r2SCAN gives a defect pair of phosphorus at a substitutional site and phosphorus at a substitutional site in diamond-cubic Ge (Fd-3m) (0 charge state, lattice parameters fixed at experimental values) (remark: such values missed their lab check; one k-point can split like atoms by about 0.3 eV) a mean initial-state Ge 2p binding energy shift of 6 atoms at 3.1 Å from the defect centre, relative to the pristine crystal of 0.17 eV, a mean initial-state Ge 2p binding energy shift of 4 atoms at 4.1 Å from the defect centre, relative to the pristine crystal of 0.09 eV and a mean initial-state Ge 2p binding energy shift of 6 atoms at 5.1 Å from the defect centre, relative to the pristine crystal of -0.07 eV.
r2SCAN predicts that a defect pair of germanium-site tin and the silicon vacancy in zinc-blende Si0.5Ge0.5 (ordered alloy phase, net charge -2) (remark: such values missed their lab check; one k-point can split like atoms by about 0.3 eV) has a germanium 2p initial-state core-level shift (CLS) in binding energy with respect to the pristine crystal, for the one atom with the lower value among 2 inequivalent types 2.8 Å from the center of the defect of -0.86 eV, an average initial-state Ge 2p core-level shift (CLS, binding-energy scale) from pristine bulk for 2 atoms in the shell 2.8 Å from the defect center, higher in value of the shell's 2 environments of -0.79 eV, a mean initial-state Ge 2p binding energy shift of 2 atoms at 4.7 Å from the defect centre, relative to the pristine crystal of -0.26 eV and a Ge 2p E_B(defective) − E_B(pristine) in the initial-state picture for an atom 4.8 Å from the defect centre of -0.31 eV.